First-principles data

compound & system & functional & remark & energy to split into adsorbed clusters of 4 and 2 atoms [eV] & energy to split into adsorbed clusters of 3 and 3 atoms [eV] \\
\hline
Rh_6 on hydroxylated m-HfO$_{2}$($\bar{1}$11) (2.3 terminal and 2.3 bridging OH groups per nm²) & lowest-energy structure found, unreacted with the surface & r2SCAN+rVV10 & this method missed its lab check; rests on an intact structure that is metastable against reacting with the surface & 2.25 & 2.88 \\